Calculated properties

compound	system	theory	minimum Ru-Ru bond length between adsorbate and surface [Å]	d_min(C–Ru), adsorbate C to surface Ru [Å]	d_min(O–Ru), adsorbate O to surface Ru [Å]	longest Ru–C bond in the adsorbed species [Å]	longest C-C bond length in the adsorbate [Å]	longest C–O bond in the adsorbed species [Å]
Ru(dmbd)(CO)3 adsorbed on Ru(0001) precovered with 7.5 CO per nm²	1.59 nm² cell, dmbd: 2,3-dimethylbutadiene	rev-vdW-DF2	2.68	1.99	2.20	2.29	1.50	1.25